Calculated properties

Formula  Symmetry  Case  Functional  Remark  Result
Rb  -  (001) film, about 11 Å thick, with Cs for the outermost Rb  DFT (r2SCAN)  -  WF 2.0 eV
AsP  -  Sb substituting for As in a sheet, 1 in 16  hybrid DFT (HSE06)  -  energy of substitution 0.2 eV
intermetallic Zr3Co2Ga4  P-6  iridium replacing cobalt (Ir_Co) (next to 3 Ga and 6 Zr), substitution level 1/6  PET-OMat-S (machine-learned potential)  -  energy of substitution -0.7 eV
intermetallic NbRu2Ni  P4/mmm  tantalum replacing niobium (Ta_Nb), substitution level 1/8  optPBE-vdW  -  DOS near EF (about ±0.4 eV) 0.851 states/eV per atom
Ca2NiAgC  P4/mmm  B substituting for C, 1 in 6  hybrid DFT (HSE06)  -  DOS near EF (about ±0.4 eV) 0.301 states/eV per atom
Bi3NbO7 (bismuth niobium oxide)  C222_1  neutral oxygen monovacancy (V_O) (site 3 of 5), relative to the pure elements, supercell of 44 atoms  hybrid DFT (HSE06)  doubtful: it includes the strain energy of another functional's geometry  formation enthalpy 3.1 eV
intermetallic Ti3Ru4Al  Pmmm  -  DFT (r2SCAN)  -  a-axis lattice constant 3.056 Å; cell parameter along the b axis 4.295 Å; c 8.606 Å
intermetallic MoPt3Pd3  P6_3/m  (0001) face, 6.7-Å-thick slab  vdW-DF3-opt2  -  surface energy per unit area 2.0 J/m^2